β-Si3N4(0001) with surface densities of 6.0 nm⁻² for NH2 and 6.0 nm⁻² for NH, band of the bend of CH bonded to two C and Hf (mixed with the C-C stretch of CH bonded to two C and Hf; the highest in wavenumber of 5 such; one mode per cell) at the reacting site after the step N-H* + Hf(MeCp)2Me(OMe) → N-Hf(MeCp)2(OMe)* + CH4, 1.5 nm² cell / PBEsol (remark: not checked against measurements; the product may have lower forms; rough, from few k-points) / per-cell infrared absorption intensity summed over x and y in the surface plane 16 km/mol
a-InGaZnO4 (6.9 OH/nm²), surface O atom (bonded to H and In, and to Mg of the adsorbate; 0.1 Å above the adsorbate-free surface's top heavy atom) beside the adsorbed product of the step O-Mg(C5H5)* + H2O → O-Mg(OH)* + CpH (earlier: MgCp2 binds at O-H and loses Cp as CpH), coverage 0.86 per nm² / PBEsol ΔSCF on r²SCAN+rVV10 geometries (remark: its lab check passed, but had no case like this; one small patch, and a learned potential made the glass; the surface is metastable, as it has a lower form; the product may have lower forms) / O 1s binding energy (referenced to the vacuum level of the adsorbate-free surface, calibrated to one measured line) 536.20 eV / O 1s CLS relative to the substrate component 1.56 eV
cubic yttrium oxide, La_Y, on the 8a site with 6 O neighbours at a mean 2.28 Å / r2SCAN / distance between La and its nearest neighbor O in the -1 charge state 2.40 Å / off-center displacement of La (charge state -1) 0.17 Å
Ag 4-atom cluster supported on TiN(111) with a complete NH layer occupying the next layer of N sites, lowest form found, unreacted with the surface / RPBE (remark: the same calculation in r2SCAN+rVV10 missed its lab check; a larger cell may hold a lower, longer shape; an idealized termination) / energy gain per atom on clustering of isolated adatoms (positive if clustering is favorable) 0.71 eV / E_(N−1) + E1 − EN (adsorbed clusters and isolated adatom) 0.99 eV / energy per atom relative to the bulk metal 0.97 eV / mean adsorption energy per atom relative to free atoms (positive = exothermic) 1.04 eV / energy required to break up into separate 2- and 2-atom clusters on the surface 0.83 eV
amorphous In-Ga-Zn oxide (In:Ga:Zn = 4:2:3), Ga atom (bonded to 5 O; 3.88 Å from the defect) at interstitial H (charge -1; as H on metal; nearest metals In at 1.7 Å, In at 2.4 Å, In at 3.1 Å, Zn at 3.3 Å and Zn at 3.6 Å) / LAK on r²SCAN geometries (remark: such values missed their lab check; a learned potential made the glass; usually not the lowest form at this charge) / quadrupole interaction constant C_Q of the ⁷¹Ga nucleus 13.6 MHz
amorphous phase of In-Ga-Zn-O with 10:1:1 cation stoichiometry, O atom (bonded to 2 In and 1 Zn at 2.01 to 2.17 Å), defect-free, quenched sample 2 / r²SCAN with semicore states (remark: such values missed their lab check; a learned potential made the glass) / nuclear quadrupole coupling constant C_Q of ¹⁷O 3.19 MHz
monolayer of GeSe isostructural with SnS, at +2% strain along the armchair axis with the other axis held, in a form with the polar displacement turned along the zigzag axis, on the polar form's lattice / r2SCAN (remark: not checked against measurements) / ΔE vs. the polar structure 818.68 meV per 4-atom cell
Si(100) 2×1 with both atoms of every dimer bearing one H, etch step (*O)(*Si)(*SiH)SiF + HF(g) + H2O(g) → (*O)(*Si)SiF2 + *SiH2 + H2O(g) (HF breaking the Si-Si dimer bond, with H2O as the proton's relay; O inserted in one of its back bonds), 1.18 nm² cell / r²SCAN+rVV10 / zero-point energy correction to the activation barrier, relative to the adsorbed state -0.02 eV / ZPE(TS) − ZPE(separated reactants) 0.16 eV / ZPE correction to the coadsorption energy of the two reactant molecules before reaction 0.18 eV / reaction ZPE change, ΔZPE_rxn (separated products minus separated reactants) 0.04 eV